Calculated properties

Sr2CuF6 (Cmce) | r2SCAN+rVV10 | ρ: 4.43 g/cc | E_hull (compound itself excluded from the hull): 3 meV per atom | cohesive energy Ec: 4.96 eV/atom; vs measured: Sr2CuF6 (P-4b2): density 4.36 g/cm³ (X-ray density, X-ray powder diffraction)
HfTeO5 (Cc) | r2SCAN | ρ: 7.67 g/cc | E_hull (compound itself excluded from the hull): 91 meV per atom | cohesive energy Ec: 5.36 eV/atom